First-principles data

[r2SCAN+rVV10] adsorbed magnesium cluster of 5 atoms on clean TiC(100), unreacted with the surface (remark: this method missed its lab check; a larger cell may hold a lower, longer shape): relative energy of the upright or heaped isomer with respect to the flat-lying isomer = 0.29 eV
[r2SCAN+rVV10] 6-atom Rh cluster on bare hexagonal La₂O₃(0001), unreacted with the surface (remark: this method missed its lab check): relative energy of the upright or heaped isomer with respect to the flat-lying isomer = -1.02 eV
[DFT-PBEsol] Sb5 adsorbed on single-layer 1T-HfS₂, unreacted with the surface (remark: the same calculation in r2SCAN+rVV10 missed its lab check): relative energy of the upright or heaped isomer with respect to the flat-lying isomer = -1.56 eV
[RPBE] adsorbed niobium cluster of 6 atoms on clean TaC(100), unreacted with the surface (remark: the same calculation in r2SCAN+rVV10 missed its lab check; the program warned about an electronic state): relative energy of the upright or heaped isomer with respect to the flat-lying isomer = 0.97 eV
[rev-vdW-DF2] Sb_6 cluster on H-terminated 4H-SiC(0001) (one H per top-layer Si atom), unreacted with the surface (remark: the same calculation in r2SCAN+rVV10 missed its lab check; the flat form isn't level): relative energy of the upright or heaped isomer with respect to the flat-lying isomer = -1.69 eV
[r2SCAN+rVV10] W_3 on OH-covered monoclinic HfO₂(1̄11) (terminal OH: 2.3 nm⁻², bridging OH: 2.3 nm⁻²), unreacted with the surface (remark: this method missed its lab check; rests on an intact structure that is metastable against reacting with the surface): relative energy of the upright or heaped isomer with respect to the flat-lying isomer = 0.76 eV
[RPBE] Sn_4 cluster adsorbed on Ag(111), unreacted with the surface (remark: the same calculation in r2SCAN+rVV10 missed its lab check): relative energy of the upright or heaped isomer with respect to the flat-lying isomer = 0.39 eV
[HSE06+D3(BJ)//r2SCAN+rVV10] a 2-atom Au cluster on monolayer 1T-PtSe2, unreacted with the surface (remark: the same calculation in r2SCAN+rVV10 missed its lab check): relative energy of the upright or heaped isomer with respect to the flat-lying isomer = 0.02 eV